First-principles data

We ran HSE06 on tetragonal Cu$_2$YGaS$_4$ in #82 and found that its computed smallest direct gap is 2.687 eV. We ran HSE06 on monoclinic Pb$_5$SeTe$_4$ in #12 (+2% equibiaxial strain in (010)) and found that its computed smallest direct gap is 1.109 eV, its energy relative to the unstrained cell is 6.696 meV/atom and its mean in-plane stress, positive in tension is 1.559 GPa.